Calculated properties

compound & space group & method & result & observed \\
\hline
tetragonal LaCu$_2$Ge$_2$ & I4/mmm & r²SCAN & B$_0$ 102 GPa & - \\
cubic Cs$_2$NpAt$_6$ & Fm$\bar{3}$m & r²SCAN+rVV10 & electron DOS mass m$_{de}$ 5.9 mₑ; effective density of states in the conduction band at 300 K 3.6e+20 cm^-3; ΔE to next CB (same spin) 0.00 eV; m$_h$ 1.3 mₑ; valence band DOS mass 3.5 mₑ; hole effective density of states (Nv) at 300 K 1.7e+20 cm^-3 & - \\
tetragonal CrNiPd$_2$ & P4/mmm & r²SCAN & Ni NQCC (absolute value) 9.46 MHz; highest-frequency Ni NQR line 4.96 MHz; V$_{zz}$(Pd) 4.58 ×10²¹ V/m²; EFG asymmetry (Pd) 0.96; Pd NQCC (absolute value) 73.2 MHz; highest-frequency Pd NQR line 19.5 MHz & - \\
RbYTe2O8 & C2/c & r²SCAN shifted to the HSE06 gap & real part of the refractive index for E ∥ b at 589 nm 1.93; refractive index at 589 nm at 17° to the c axis 1.93; refractive index at 589 nm for light polarized at 56° to a 1.96 & - \\
orthorhombic Y$_3$ScSe$_4$ & Cmmm & r²SCAN & average QTAIM atomic volume of Y 16.0 Å3; average QTAIM atomic volume of Sc 12.3 Å3; average QTAIM atomic volume of Se 31.0 Å3 & - \\
tetragonal EuAgMo$_2$O$_8$ & I$\bar{4}$ & r²SCAN & number of 4d electrons per silver atom in filled states 9.8; silver 4d band centre (filled states only, valence band top at zero) -0.91 eV; number of 5d electrons per europium atom in filled states 1.0; europium 5d band centre (filled states only, valence band top at zero) -3.93 eV; number of 4f electrons per europium atom in filled states 6.2; europium 4f band centre (filled states only, valence band top at zero) -1.17 eV & - \\
triclinic C$_{12}$H$_{17}$ClN$_2$OS & P$\bar{1}$ & r²SCAN+rVV10 & average QTAIM atomic volume of C 9.0 Å3; average QTAIM atomic volume of H 6.0 Å3; average QTAIM atomic volume of O 15.2 Å3; average QTAIM atomic volume of N 13.1 Å3; average QTAIM atomic volume of S 26.4 Å3; average QTAIM atomic volume of Cl 35.3 Å3 & - \\
orthorhombic Cu$_5$Sb & Cmmm & r²SCAN & average Bader charge of Cu 0.01 e; average Bader charge of Sb -0.06 e & - \\
monoclinic Ca$_2$RuP$_4$ & P2$_1$/c & r²SCAN+SOC & valence-band spin splitting 0.00 meV; VB spin-splitting coefficient α 0.00 eV Å; spin-splitting energy ΔE (CB) 0.00 meV; linear spin-splitting coefficient of the conduction band 0.00 eV Å & - \\
rock-salt potassium iodide & - & r²SCAN+rVV10 & B/G 1.95; longitudinal wave speed c$_L$ 2.71 km/s; transverse sound velocity 1.50 km/s; mean sound velocity v$_m$ 1.67 km/s; T$_D$ 142 K; minimum phonon thermal conductivity 0.26 W/m-K & longitudinal speed of sound 2.536 km/s (rock salt, single crystal, 295 K, Hill average of single-crystal constants, ultrasonic pulse), transverse speed of sound 1.382 km/s (rock salt, single crystal, 295 K, Hill average of single-crystal constants, ultrasonic pulse), Debye temperature 132 K (rocksalt, calorimetric, low-temperature limit) \\
trigonal MnPtTiO$_6$ & P$\bar{3}$1c & r²SCAN+U & site-averaged Mn spin moment (incl. induced contributions) 3 Bohr magnetons & - \\
Hägg carbide (Fe$_5$C$_2$) & - & r²SCAN & volume per atom 9.4 A^3/atom & - \\
monoclinic KMn$_3$AlO$_8$ & Cm & r²SCAN+U & electron DOS mass m$_{de}$ 13 mₑ; effective density of states in the conduction band at 300 K 1.2e+21 cm^-3; ΔE to next CB (same spin) 0.05 eV; m$_h$ 16 mₑ; valence band DOS mass 11 mₑ; hole effective density of states (Nv) at 300 K 9.1e+20 cm^-3 & - \\
monoclinic UNp$_2$TaN$_4$ & P2/m & r²SCAN & magnetic moment 0.75 Bohr magnetons per atom & - \\
Y3Ga12Al & P4/mmm & r²SCAN & reflectivity at 450 nm 76 %; reflectivity at 550 nm 76 %; reflectivity at 633 nm 77 %; reflectivity at 650 nm 78 % & - \\
Ni9Zn2Ga & P4/mmm & r²SCAN & imaginary part of the interband dielectric function at 0.5 eV 49; imaginary part of the interband dielectric function at 0.75 eV 67; imaginary part of the interband dielectric function at 1 eV 69; imaginary part of the interband dielectric function at 1.25 eV 42; imaginary part of the interband dielectric function at 1.5 eV 29; imaginary part of the interband dielectric function at 2 eV 21 & - \\